r2SCAN+rVV10//rev-vdW-DF2 run on elementary step chain-C6* → 2 CCC* over Ru(10-15), chain-C6: a chain of bare carbon atoms (remark: not checked against measurements) finished: ΔE of reaction with adsorbates at infinite separation = 0.11 eV
PBEsol ΔSCF on r2SCAN+rVV10 geometries run on clean Si(100)-p(2×2) with buckled dimers, Si atom (in Cl2HSi; bonded to H and 2 Cl, and to Si of the surface) of reacted SiHCl3 (split into Cl2HSi (on Si) and Cl (on Si)), surface concentration Γ = 0.85 nm⁻² (remark: its lab check passed, but had no case like this; other products may be lower) finished: binding energy E_b of the silicon 2p3/2 level with respect to the vacuum level of the surface without adsorbates (calibrated to one measured line) = 106.61 eV, Si 2p3/2 core-level shift with respect to the substrate line = 2.27 eV